We ran r2SCAN+rVV10 on the reaction As-As + H2 → As-H + H-As of one molecule with one As-As bond in a-As2Se3 (at one 2.51 Å bond picked for a low transition state and as typical, with the attacked As bonded to 1 Se and 2 As, and the leaving As to 2 Se and 1 As at angles of 89° and 107° to the bond, with the molecule beside it, before it reacts) (remark: a learned potential made the glass) and found that its interatomic distance between the attacked and leaving arsenic atoms is 2.51 Å, its As–H attack distance (target atom to the attacking atom of the molecule) is 6.22 Å, its internuclear distance r between the attacking and transferred H atoms of the molecule is 0.75 Å and its distance between the leaving As and the transferred H is 6.71 Å.